Simulation summary

Crystal  Space group  Case  Functional  Result
Ni4Al  Imma  -  r2SCAN meta-GGA  electronic density of states near the Fermi level (within about 0.2 eV) 0.695 states/eV per atom; spin polarisation of the electronic states near the Fermi level -43.16 %; largest single-site spin moment (m_max) 0.449 Bohr magnetons
CeTiGe  P4/nmm  -  r2SCAN meta-GGA  electronic density of states near the Fermi level (within about 0.2 eV) 1.154 states/eV per atom; spin polarisation of the electronic states near the Fermi level 42.88 %; largest single-site spin moment (m_max) 0.972 Bohr magnetons
V6Au  R-3  -  DFT (PBEsol)  electronic density of states near the Fermi level (within about 0.2 eV) 0.961 states/eV per atom; Voigt–Reuss–Hill shear modulus 63.52 GPa; Hill-averaged Young's modulus 172.2 GPa; elastic constant C11 293.6 GPa; elastic constant C12 144.5 GPa; elastic constant C13 156.8 GPa
Sc6MnGa5  Immm  (001) slab, 20.8-Å-thick slab  HISS  electronic density of states near the Fermi level (within about 0.2 eV) 0.254 states/eV per atom
NbRu3  -  (0001)-oriented slab, thickness ≈ 9 Å  HSE06 hybrid DFT  electronic density of states near the Fermi level (within about 0.2 eV) 0.729 states/eV per atom
HfTiAg2  P4mm  (110) surface, 9.4 Å film  DFT (PBEsol)  electronic density of states near the Fermi level (within about 0.2 eV) 0.834 states/eV per atom
RhCoNiAl3  P4mm  -  DFT (PBEsol)  electronic density of states near the Fermi level (within about 0.2 eV) 0.448 states/eV per atom; spin polarisation of the electronic states near the Fermi level 11.84 %; Voigt–Reuss–Hill shear modulus 95.47 GPa; Hill-averaged Young's modulus 245.3 GPa; elastic constant C11 275.7 GPa; elastic constant C12 141.3 GPa
Sc2NiAs  Amm2  (010) slab, 5.5-Å-thick slab  HSE06 hybrid DFT  electronic density of states near the Fermi level (within about 0.2 eV) 0.532 states/eV per atom
Nb8Au  I4/mmm  (100) slab, 9.7-Å-thick slab  optB88-vdW  electronic density of states near the Fermi level (within about 0.2 eV) 1.286 states/eV per atom
V2S3 (vanadium(III) sulfide)  R-3c  (10-11) slab, 9.3-Å-thick slab  TM  electronic density of states near the Fermi level (within about 0.2 eV) 0.756 states/eV per atom
Ta7Mo  R-3m  (11-20) surface, 11.5 Å film  HSE06 hybrid DFT  electronic density of states near the Fermi level (within about 0.2 eV) 0.852 states/eV per atom
Ta2MoPd  P4/mmm  -  DFT-LDA  electronic density of states near the Fermi level (within about 0.2 eV) 0.834 states/eV per atom; Fermi-surface average of v_F 4.213 10⁵ m/s